formula; symmetry; case; method; remark; result
SrPd₂Ga; P6₃/mmc, hexagonal; (101̄0) surface plane, film 7.5 angstroms in thickness; r2SCAN+SOC; doubtful; DOS near EF (about ±0.2 eV) 0.289 states/eV per atom
YZr₂Ga; Cmcm, orthorhombic; (110) surface plane, film 12.5 angstroms in thickness; r2SCAN+SOC; -; DOS near EF (about ±0.2 eV) 1.019 states/eV per atom
HfOsAs; P6̄2m, hexagonal; (101̄0) surface plane, film 16.9 angstroms in thickness; HSE06 hybrid DFT; -; DOS near EF (about ±0.2 eV) 0.373 states/eV per atom
PtPdIn; C2/m; (010) surface, 4.1 Å film; r2SCAN+SOC; doubtful; DOS near EF (about ±0.2 eV) 0.676 states/eV per atom
AgAuTe; C2/m, monoclinic; -; DFT-LDA; -; DOS near EF (about ±0.2 eV) 0.182 states/eV per atom
Ni₂Cu₃Al₃; P6̄2m, hexagonal; (101̄0) surface plane, film 5.6 angstroms in thickness; HSE06 hybrid DFT; -; DOS near EF (about ±0.2 eV) 0.405 states/eV per atom
PdNiCu₄; -; (110) surface slab, ~9 Å thick, outermost Cu replaced by Ag; r2SCAN meta-GGA; doubtful; DOS near EF (about ±0.2 eV) 0.485 states/eV per atom
NbO₂ (niobium dioxide); P2₁/c, monoclinic; (001) surface plane, film 7.6 angstroms in thickness; vdW-DF-cx; -; DOS near EF (about ±0.2 eV) 0.406 states/eV per atom
MgLa2RhO6; P21/c; (010) surface, 5.6 Å film; GGA-PBEsol; -; "DOS near EF (about ±0.2 eV) 0.467 states/eV per atom; DOS spin polarization near EF -86.31 %; maximum spin magnetic moment on a single atom 0.459 μB"
Hf₃Zn₂; P4/mmm, tetragonal; -; HSE06 hybrid DFT; -; DOS near EF (about ±0.2 eV) 0.426 states/eV per atom
ordered RhAs₀.₅Sb₀.₅; P2₁/c, monoclinic; (001) surface plane, film 8.7 angstroms in thickness; EV93; -; DOS near EF (about ±0.2 eV) 0.664 states/eV per atom
VWMoRu; F-43m; (110) surface, 10.8 Å film; GGA-PBEsol; -; DOS near EF (about ±0.2 eV) 0.921 states/eV per atom
Pd3Ni7; C2/m; (100) surface, 19.1 Å film; HSE06 hybrid DFT; doubtful: the cells may be in different spin or electronic states, so their differences needn't come from the stated change; "DOS near EF (about ±0.2 eV) 0.250 states/eV per atom; DOS spin polarization near EF -22.87 %; maximum spin magnetic moment on a single atom 1.190 μB"
LaCrOSe₂; C2/m, monoclinic; (010) surface plane, film 3.9 angstroms in thickness; GGA-PBEsol; -; "DOS near EF (about ±0.2 eV) 0.400 states/eV per atom; DOS spin polarization near EF 100 %; maximum spin magnetic moment on a single atom 2.492 μB"
NbNi₃; Pmmn, orthorhombic; (001) surface plane, film 9.0 angstroms in thickness; GGA-PBEsol; -; DOS near EF (about ±0.2 eV) 0.686 states/eV per atom
HfZrCoSi₂; I4̄m2, tetragonal; (100) surface plane, film 5.7 angstroms in thickness; HSE06 hybrid DFT; -; "DOS near EF (about ±0.2 eV) 0.281 states/eV per atom; DOS spin polarization near EF 31.98 %; maximum spin magnetic moment on a single atom 1.710 μB"
YScCu₂; P4/mmm, tetragonal; -; r2SCAN-L; -; "DOS near EF (about ±0.2 eV) 0.626 states/eV per atom; Fermi-surface average of vF 4.507 10⁵ m/s"
Ag6Al; I4/mmm; -; vdW-DF3-opt2; -; DOS near EF (about ±0.2 eV) 0.269 states/eV per atom
AgSn₅; Cmmm, orthorhombic; (010) surface plane, film 7.3 angstroms in thickness; MS-B86bl; doubtful; DOS near EF (about ±0.2 eV) 0.632 states/eV per atom
MoCrC; P3m1; -; TASK; -; "DOS near EF (about ±0.2 eV) 0.580 states/eV per atom; Fermi-surface average of vF 4.748 10⁵ m/s"
Fe₂CoPt₃; P2/m, monoclinic; -; r2SCAN meta-GGA; -; "DOS near EF (about ±0.2 eV) 0.605 states/eV per atom; DOS spin polarization near EF -57.30 %; maximum spin magnetic moment on a single atom 3.336 μB"
ErAu4; I4/m; -; PBEsol+U; -; "DOS near EF (about ±0.2 eV) 0.281 states/eV per atom; DOS spin polarization near EF -7.76 %; maximum spin magnetic moment on a single atom 3.021 μB"
YAu₂; I4/mmm, tetragonal; -; GGA-PBEsol; -; "DOS near EF (about ±0.2 eV) 0.362 states/eV per atom; Fermi-surface average of vF 6.446 10⁵ m/s"
CuS₂ (copper disulfide); R3̄m, rhombohedral; -; SOGGA; -; "DOS near EF (about ±0.2 eV) 0.418 states/eV per atom; Fermi-surface average of vF 6.236 10⁵ m/s"
Sr2Au2Bi; Cmmm; (110) surface, 13.5 Å film; r2SCAN meta-GGA; -; DOS near EF (about ±0.2 eV) 0.289 states/eV per atom
AgCu₂; I4/mmm, tetragonal; (110) surface plane, film 7.7 angstroms in thickness; GGA-PBEsol; -; DOS near EF (about ±0.2 eV) 0.336 states/eV per atom
V8Sn; -; (101) film, about 12 Å thick ({310} on the underlying cubic axes); r2SCAN meta-GGA; -; DOS near EF (about ±0.2 eV) 1.029 states/eV per atom
ordered Pt₂Ge₀.₂Si₀.₈; C2/m, monoclinic; (110) surface plane, film 10.7 angstroms in thickness; r2SCAN meta-GGA; -; DOS near EF (about ±0.2 eV) 0.392 states/eV per atom
Sc4Ir2Pt; R-3m; -; r2SCAN meta-GGA; -; DOS near EF (about ±0.2 eV) 0.510 states/eV per atom
CoAsS; Pmn21; (010) surface, 13.6 Å film; r2SCAN+SOC; -; DOS near EF (about ±0.2 eV) 0.174 states/eV per atom
AlCu; -; (010) surface slab, ≈8-Å-thick layer with the outermost Al substituted by In, indices in the ordered crystal's lattice basis; r2SCAN meta-GGA; -; DOS near EF (about ±0.2 eV) 0.400 states/eV per atom
Pd2NiAu; R-3m; (11-20) surface, 8.3 Å film; r2SCAN meta-GGA; -; "DOS near EF (about ±0.2 eV) 0.584 states/eV per atom; DOS spin polarization near EF -51.51 %; maximum spin magnetic moment on a single atom 1.189 μB"